Simulation summary

r²SCAN ΔSCF on r²SCAN+rVV10 geometries gives a C atom (bonded to 3 H and C; C-C 1.51 Å) of intact adsorbed Hf(NEtMe)4 on half-monolayer (2×1) phase of O in triply coordinated sites on Mo(110) (0.55 nm⁻² coverage) (remark: not checked against measurements; at best metastable, as a reacted form is lower) a core-level C 1s binding-energy shift (relative to C bonded to 3 H and C in gaseous Hf(NEtMe)4, after adding the adsorbate-free surface's work function) of -0.82 eV, an initial-state part of the C 1s shift (relative to C bonded to 3 H and C in gaseous Hf(NEtMe)4, after adding the adsorbate-free surface's work function) of 1.57 eV and a final-state (screening) part of the C 1s shift (relative to C bonded to 3 H and C in gaseous Hf(NEtMe)4, after adding the adsorbate-free surface's work function) of -2.39 eV.
rev-vdW-DF2 gives the reaction Ru(C2H5)Cp(CO)2* → Ru(C2H4)Cp(CO)2* + H* on Ru(10-15) precovered with 11.8 H per nm² (1.69 nm² cell) (remark: the barrier may be too high, as the path starts above the reactants' lowest state) a C-H separation at the saddle point for the dissociating bond of 1.88 angstrom, an abs(ν_imag) at the TS, rigid slab of 46 cm-1, a Bader charge on the adsorbate in the transition state (net) of -0.78 e and a zero-point vibrational energy correction to the forward reaction barrier of -0.15 eV.
ωB97M-V/C-PCM//B3LYP-D4 predicts that the aqueous cleavage of the Sn-O bond of Sn(OH)3-OSn(OH)3 (a cluster model of SnO2) by HF2⁻ with NH4⁺ (3 further explicit waters, etchant at 1 mol/L, its parts already together, a path on which the metal first binds the new group) (remark: this method missed its lab check; includes the metal's uptake of water; the metal may hold too few waters; forms with a further bridge, which can be much lower, were left out) has a G(product complex) − G(separated reactants) at 25 °C of -134.5 kJ/mol.
ωB97M-V//r²SCAN+rVV10 predicts that the reaction Y* + 3 F* + 2 HCOOH(g) → Y vacancy + YF(HCOO)2(g) + 2 HF(g) at a top Y atom (originally bonded to 8 F) on YF₃(010) (cell area 1.66 nm²) (remark: r2SCAN+rVV10 missed its lab check on which materials etch) has an overall energy of reaction per atom etched of 6.03 eV.
hybrid DFT (HSE06) predicts that a vacancy of Ga next to interstitial H in zinc-blende GaP [F-43m] (charge 0, spin 1, about C3v symmetry, nucleus: P with 3 Ga at 2.34 to 2.36 Å, with the most spin, mean of 3 alike) (remark: the isotropic part lacks core polarization) has an A_iso(³¹P) of 210 MHz and a ³¹P dipolar HFC A_dip (A∥ = A_iso + 2A_dip) of 76.0 MHz.
r²SCAN with a full core hole predicts that an O atom (neighbours Ga at 1.99 Å (which has 5 O), Zn at 2.00 Å (6 O), Zn at 2.04 Å (4 O), Ga at 2.05 Å (5 O)) in a-GaZnO (Ga:Zn = 1:1) (pristine structure from quench run 4, 1 eV line broadening, absolute energy scale set by the measured peak of ZnO) (remark: not checked against measurements; a learned potential made the glass) has a X-ray absorption cross-section σ at O K-edge peak 1 of 2 of 0.97 Mb and a X-ray absorption cross-section σ at the 2nd of 2 O K-edge peaks of 1.02 Mb.
HSE06 (partly with r²SCAN force constants) + T-matrix and Boltzmann transport gives Mn(Sn) in tetragonal rutile SnO₂ (neutral defect with 3 unpaired electrons, concentration 1 × 10²⁰ cm⁻³) (remark: the same calculation in r2SCAN missed its lab check; leaves out scattering by the defect's spin or reorientation) an average phonon-defect scattering rate at 1.5 THz due to the mass difference only of 0.22 ns⁻¹, an average phonon-defect scattering rate at 2 THz due to the mass difference only of 0.72 ns⁻¹, an average phonon-defect scattering rate at 3 THz due to the mass difference only of 4.5 ns⁻¹, an average phonon-defect scattering rate at 4 THz due to the mass difference only of 21 ns⁻¹, an average phonon-defect scattering rate at 6 THz due to the mass difference only of 43 ns⁻¹ and an average phonon-defect scattering rate at 8 THz due to the mass difference only of 31 ns⁻¹.
HSE06-D3(BJ)//r²SCAN+rVV10 gives the reaction GaCl3(g) + NH2* → NH(GaCl2)* + HCl(g) (exchange with a surface group; the two bonds swap partners) at a surface In atom on InN(0001) surface with spectator H adatoms away from the reaction site (3/4 ML H, with an H-terminated In neighbour, 1.30 nm² supercell) (remark: not checked against measurements; the surface rearranged as it relaxed) a binding energy before reaction (negative if bound) of -2.51 eV.
DFT (r2SCAN) predicts that the recoil ejection of Cl from the surface of amorphous Si₃N₄ bearing NH₂ and NH, reconstructed and then loaded with 0.9 HCl per square nanometre (Cl atom 0.42 Å below the topmost atom, with 1 Cl-Si bond to the surface, recoil along the outward surface normal, 1.16 nm² cell, 0 K) (remark: not checked against measurements; a learned potential made the glass) has a rigid dissociation energy for loss of neutral Cl (no atoms relaxed) of 5.01 eV.
harmonic transition-state theory on rev-vdW-DF2 predicts that the reaction CH3OH* → CH3* + OH* on Si-terminated HfSi(210) (axes b < c < a) (remark: this method missed its lab check on barriers) has a log10(kf/s⁻¹) at 200 °C of 1.4, a log10(kf/s⁻¹) at 300 °C of 3.7, a log10(kf/s⁻¹) at 400 °C of 5.3, a log10 of the reverse rate constant in s⁻¹ at 300 °C, per site at unit coverages of -4.3 and a log10 of the reaction probability per incident gas molecule at 300 °C of -2.8.
DFT (PBEsol) gives the band of the C-H stretch of CH3 bonded to N (the higher in wavenumber of 2 such; 2 modes per cell) at the reacting site after the step SiMe3(NMe2) → SiMe3* + NMe2* on pristine Ge(100) in the p(2×2) asymmetric-dimer structure (simulation cell of 1.3 nm²) (remark: not checked against measurements; the product may have lower forms) an infrared intensity I⊥ (per cell, field perpendicular to the surface plane) of 30 km/mol.
LAK on r²SCAN geometries gives Zn₂SnO₄ (P₄₁₂₂) with Ga/(Ga+Zn) = 3.12% (7.7×10²⁰ cm⁻³) (periodic supercell, dopant charge state q = 0, site next to 6 O, undoped r2SCAN cell parameters, site point group 2, SOC not included) (remark: not checked against measurements; another form is close in energy, and other methods may prefer it) a rigid-band Fermi level above the CBM of the pristine host at the same electron density of 0.945 eV and a Fermi-level DOS of the undoped crystal in the rigid-band approximation (RBA) at the same electron density n of 1.5e+21 per eV per cm³.
ωB97M-V/SMD//B3LYP-D4 gives the NH₃-assisted hydrolysis of the Si–H bond in Si(OH)₃-H in aqueous solution (plus 3 explicit H2O, etchant conc. 1 M, proceeding associatively) (remark: this method missed its lab check) an electronic energy of the reactant complex relative to the isolated reactants of -46.3 kJ/mol, an electronic energy of the first transition state (Si–O bond formation with hydrogen transfer) with respect to the isolated reactants of -6.2 kJ/mol, an electronic energy of the first intermediate (adduct) relative to the separated reactants of -36.2 kJ/mol, an electronic energy of the second transition state (Si–H bond breaking) with respect to the isolated reactants of 15.4 kJ/mol, a ΔEel(separated reactants → IM2, bond broken and new group on the central atom) of -17.5 kJ/mol and a third-step (H transfer) transition-state electronic energy relative to the reactants at infinite separation of -9.3 kJ/mol.
HISS gives an N vacancy near the interface of SiO2 on the polar faces of GaN (0.7 Å into the GaN from interface 2, the N face, (000-1), of GaN against SiO2, at a site bonded to 3 Ga + 1 Si, Fermi level at the VBM of GaN, against N2 molecules) (remark: one site in one model; the defect moves or rebonds away from this site; not checked against measurements) a formation energy (q = +2) of -0.54 eV and a formation energy (q = +1) of -0.03 eV.
HSE06-D3(BJ)//r²SCAN+rVV10 with a ωB97M-V cluster correction gives the etch step (*Si)2(*SiBr)SiBr + NH3(g) → (*Si)2(*SiBr)Si(NH2) + HBr(g) (NH3 replacing Br) on Si(100)-(2×1), with one Br on each dimer atom (1.18 nm² cell) (remark: r2SCAN+rVV10 missed its lab check on barriers) an energy barrier from the adsorbed reactants to the transition state of 0.65 eV, a saddle-point energy relative to the separated-reactant asymptote of 0.49 eV, a reverse barrier from an intermediate of 0.26 eV and an effective activation energy Ea,eff (largest rise from any state to any subsequent state, desorption included) of 0.65 eV.
optB86b-vdW on r²SCAN geometries gives Au on Ir's site in IrSi [Pnma] (remark: not checked against measurements) a heat of solution of gold (references: bulk Au and bulk Ir) of 0.94 eV.
DFT (r2SCAN) predicts that Pᵢ migration in WC [#187] (resting state P_C plus kicked-out C, rate-limiting saddle of three-dimensional migration, CN = 2 C + 3 W, off-lattice host W) has a shortest P-C interatomic distance of 1.72 angstrom, a shortest P-W interatomic distance of 2.06 angstrom and a distance from P to the nearest ideal W lattice site (vacant) of 1.11 angstrom.
r²SCAN molecular dynamics gives the recoil ejection of N from the surface of isolated h-BN monolayer (4.06 nm² slab at 0 K, outermost N launched along the outward normal, 3 bonds to substrate B) (remark: from the kinematics of one elastic head-on hit from behind, so not a sputtering threshold) a He ion energy required to give the threshold recoil in a head-on elastic collision of 29.3 eV, a Ne ion energy required to give the threshold recoil in a head-on elastic collision of 20.9 eV, an Ar ion energy required to give the threshold recoil in a head-on elastic collision of 26.3 eV, a Kr ion energy required to give the threshold recoil in a head-on elastic collision of 41.2 eV, a Xe ion energy required to give the threshold recoil in a head-on elastic collision of 58.1 eV and a minimum electron kinetic energy needed to reach the recoil threshold of 116 keV.
DFT (r2SCAN) gives V at the coincidence interface of Ru(0001) with β-Si3N4(0001) (substituting on the most compressed Ru site, one solute atom per 1.58 nm², matched at 25:3 surface cells, rotated by 30°, Si3N4 strained by 2.6% and 2.6%) (remark: not checked against measurements; an idealized interface, with no sites tried inside the Si3N4) an E_seg relative to a substitutional site in bulk Ru (negative if bound) of -0.53 eV.
DFT (PBEsol) gives layered hexagonal (held flat) ZnO with La on 4.17% of the cation sites and compensating vacancies on 2.08% of the cation sites (stress-free, one quasi-random Zn45La2O48 cell) (remark: not checked against measurements) a total energy relative to the wurtzite structure of 126.2 meV per formula unit.
transition-state theory with Eckart tunneling on ωB97M-V//ωB97X-D3(BJ) gives the gas-phase protolysis RuF5 + CH3OH → Ru(CH3O)F4 + HF (remark: this method missed its lab check on rates; in ωB97M-V at 300 °C it's limited by collisions, so only an upper bound; overstated, as the saddle lies below the reactants) a log10 k at 100 °C (high-pressure limit, k in cm³ molecule⁻¹ s⁻¹) of -9.4, a log10 k at 200 °C (high-pressure limit, k in cm³ molecule⁻¹ s⁻¹) of -9.3, a log10 k at 300 °C (high-pressure limit, k in cm³ molecule⁻¹ s⁻¹) of -9.3 and a log10 k at 400 °C (high-pressure limit, k in cm³ molecule⁻¹ s⁻¹) of -9.3.
PBEsol (partly with r²SCAN force constants) + T-matrix and Boltzmann transport gives Ba on Ga's site in β-Ga2O3 [C2/m] (tetrahedral Ga site, charge -1, no free-carrier scattering, 1e20 defects/cm³, 300 K, relaxation-time approximation) (remark: the same calculation in r2SCAN missed its lab check on dopants that give free carriers; the defect's scattering is probably a little low) a phonon frequency at 50% cumulative lattice thermal conductivity of 2.3 THz and a phonon mean free path (MFP) at which cumulative κ reaches 50% of the total of 26 nm.
DFT (r2SCAN) gives C_O-H complex near the a-Al₂O₃/a-InGa₃Zn₂O₈ interface (distance from interface 1 into the amorphous InGa₃Zn₂O₈: 5.9 Å) (remark: one site in one model; includes a wider rearrangement of the stack; an unsure charge correction; the passivant doesn't stay bonded at the defect; not checked against measurements) a H binding energy at fixed charge state q = +4 (free-atom reference, positive = bound) of 1.09 eV.
r²SCAN on r²SCAN+rVV10 geometries predicts that an O atom (bonded to C and Al, and to Hf of the surface) of intact adsorbed AlMe2(OiPr) on fluorinated monoclinic HfO2(-111), with 18.3 F per nm² (coverage 0.76 per nm²) (remark: the surface is metastable, as it has a lower form; a bond of the surface opens) has a Bader effective charge of oxygen in the ground state of -1.29 e, an atoms-in-molecules (AIM) charge on O with the core vacancy present and its charge counted of -0.77 e and a Bader electrons gained by the adsorbate upon core-hole creation (overestimates the charge transfer) of 0.21.
a mean-field microkinetic model on RPBE//rev-vdW-DF2 (worse than guessing on published processes) gives thermal ALD of NiAl on Al-terminated NiAl(100) using NiCl₂ and then Al(CH₃)₃ (doses: 10 Pa for 2 s then 100 Pa for 10 s, with 5 s purges) (remark: this model missed its lab check; growth may be false or begin too cold, as the functionals may put it too far downhill; growth from the precursor alone may be false; saturation is unsure, as dense layers rebuild the surface; self-limited growth, off the film's composition, with solid C favoured) a net growth per cycle (GPC) of Al at 200 °C of 0.00 atoms/nm² and a net growth per cycle (GPC) of Ni at 200 °C of 2.2 atoms/nm².
TASK gives a regular O atom (as a self-trapping site) near the interface of amorphous HfO2 on amorphous In3GaZn2O8 (z = 1.3 Å into a-In₃GaZn₂O₈ (z = 0 at interface 1), bonding neighbors: 1 Hf, 2 In) (remark: one site in one model; the same calculation in HSE06 missed its lab check) a spacing of the (q/q−1) and (q+1/q) charge transition levels, U_eff = ε(q/q−1) − ε(q+1/q), at q = +1 of 0.01 eV.
r²SCAN + T-matrix and Boltzmann transport gives interstitial H in zinc-blende GaSb [F-43m] (charge +1, no free-carrier scattering) (remark: this method missed its lab check on dopants that give free carriers; the defect's scattering is probably a little low; rough, as an atom is too loosely held to be harmonic) a phonon thermal conductivity at 300 K and a defect density of 1 × 10¹⁷ cm⁻³ of 36.2 W m⁻¹ K⁻¹, a lattice thermal conductivity at 300 K for a defect concentration of 1 × 10¹⁸ cm⁻³ of 36.0 W m⁻¹ K⁻¹, a κL at 300 K with 1 × 10¹⁹ defects/cm³ of 34.3 W m⁻¹ K⁻¹, a phonon thermal conductivity at 300 K and a defect density of 1 × 10²⁰ cm⁻³ of 25.9 W m⁻¹ K⁻¹ and a lattice thermal conductivity κL (300 K, 1e21 defects/cm³) of 12.5 W m⁻¹ K⁻¹.
DFT (r2SCAN) gives an O atom (bonded to 3 In; 3.07 Å from the defect) at interstitial H (charge -1; as H on metal; nearest metals In at 2.0 Å, In at 2.0 Å, Ga at 2.6 Å, Zn at 3.2 Å and In at 3.3 Å) in amorphous indium gallium zinc oxide with an atomic ratio of In:Ga:Zn = 2:3:1 (remark: such values missed their lab check; a learned potential made the glass; usually not the lowest form at this charge) a ¹⁷O QCC (C_Q) of 5.78 MHz and an asymmetry parameter of the nuclear quadrupole interaction of 0.19.
optB86b-vdW on r²SCAN geometries gives vacancy-mediated silicon diffusion in NbAl₃ [#139] (Al sublattice, paired with V_Al, rich limits at the elemental references or the onset of spontaneous vacancy formation, other compounds not considered) (remark: the same calculation in r2SCAN missed its lab check; diffusion in real samples may be far faster) an activation energy for diffusion including vacancy formation in the niobium-rich limit of 2.35 eV and an activation energy for diffusion including vacancy formation in the aluminum-rich limit of 2.91 eV.
RPBE gives Zr diffusion along the Σ11 (113)[1-10] symmetric tilt grain boundary in fcc Rh (remark: the same calculation in r2SCAN missed its lab check) an E_seg relative to the most stable bulk Rh site (negative = bound) of -0.26 eV.
ωB97M-V//ωB97X-D3(BJ) predicts that the gas-phase dissociative ionization e⁻ + SbCl2(OiPr) → SbCl(OiPr) + Cl⁺ + 2 e⁻ (remark: not checked against measurements) has a thermochemical threshold at 0 K of 16.54 eV.
ωB97X-D3(BJ) predicts that gaseous SbCl3(thf) (name: trichloro(tetrahydrofuran)antimony) has a shortest distance from the central antimony atom to a ligand chlorine atom of 2.337 angstrom, a longest center-to-ligand Sb–Cl distance of 2.353 angstrom, a distance between the antimony and oxygen atoms of 2.663 angstrom, a Cl-Sb-Cl bond angle (min.) of 94 degrees, a largest Cl–Sb–Cl bond angle of 97 degrees and a smallest chlorine–antimony–oxygen angle of 82 degrees.